{"formula": "ordered GeS0.5Se1.5", "sg": "C2", "xc": "HSE", "calculated band gap [eV]": 2.8}